DFT results

[PBEsol on rescaled r2SCAN geometries (VASP)] Si (silicon) (Fd-3m), substitutional Tl solute on the Si site at a coherent (111) twin boundary, charge -1 (remark: not checked against measurements): segregation energy at the site closest to the fault plane (negative = bound) = -0.083 eV
[r²SCAN] amorphous In-Ga-Zn oxide (In:Ga:Zn = 1:1:4), O atom (bonded to 1 In, 1 Ga and 1 Zn; 3.33 Å from the defect) at interstitial H (charge +1; as a hydroxyl; nearest metals Ga at 2.5 Å, Zn at 2.5 Å, Zn at 2.6 Å, Zn at 2.7 Å and In at 2.8 Å) (remark: not checked against measurements; a learned potential made the glass; without the cell's charged background, about 0.2 eV higher per unit of positive charge; with the core hole its sign may differ): O 1s BE shift (initial state only) vs. mean O BE of the defect-free film = -0.39 eV, initial-state contribution to the O 1s binding energy shift, referenced to the same atom with no defect present = -0.07 eV
[ωB97M-V//ωB97X-D3(BJ)] gaseous HfCpH2⁺, cation of: (cyclopentadienyl)dihydridohafnium: spin degeneracy of the electronic ground state = 1
[PW6B95-D3(BJ)//ωB97X-D3(BJ)] gas-phase reaction of MoF6 with (CH3)2NNH2 to form Mo(CH3N(CH3)NH)F5 by proton transfer and HF elimination (remark: the same calculation in ωB97M-V missed its lab check on activation energies): enthalpy of the singlet transition state relative to the separated reactants at 298 K = 16.8 kJ/mol
[HSE06 on r2SCAN geometries] amorphous InGaZnO4 of low density (4.75 g/cm³), O atom (bonded to 1 In and 2 Ga at 1.86 to 2.16 Å), defect-free, quenched sample 2 (remark: such values missed their lab check; a learned potential made the glass): ¹⁷O quadrupole coupling C_Q (eQV_zz/h) = 5.24 MHz
[HSE06] HfNi3 (P63/mmc), r2SCAN structure: ballistic conductance per unit area across the (0001) plane = 0.381 ×10¹⁵ S/m², ballistic conductance per unit area across the (10-10) plane = 0.192 ×10¹⁵ S/m², ballistic conductance per unit area across the (11-20) plane = 0.194 ×10¹⁵ S/m², ballistic conductance per unit area across the (10-11) plane = 0.298 ×10¹⁵ S/m²
[HSE06 (partly with r2SCAN force constants) + T-matrix and Boltzmann transport] beta-silicon carbide, palladium on the carbon site (PdC), charge +2, no free-carrier scattering, 1e20 defects/cm³, 300 K, relaxation-time approximation (remark: the same calculation in r2SCAN missed its lab check on dopants that give free carriers; the defect's scattering is probably a little low; may not be converged in the phonon mesh; from a small supercell, whose images affect the defect strongly): upper cutoff frequency for 50% of the cumulative phonon thermal conductivity = 4.9 THz, phonon mean free path ℓ at which the normalised accumulated κ is 50% = 290 nm
[r2SCAN+rVV10] α-cristobalite SiO2(101) with a single-silanol density of 4.9 nm⁻², loss peak (mostly the O-H stretch of OH bonded to Hf; the lower in wavenumber of 2 such) in the infrared difference spectrum (after less before, reacting groups only, field normal to the surface, 20 cm-1 line width) of the step Hf-O-H* + SiH3(NiPr2) → Hf-O-SiH3* + HNiPr2 (earlier: HfCl4 binds at O-H and loses Cl as HCl, then H2O replaces the grafted group's Cl with OH, releasing HCl (three times)), 1.6 nm² cell (remark: such values missed their lab check in r2SCAN+rVV10; the product may have lower forms): ν̃_harm = 3802 cm^-1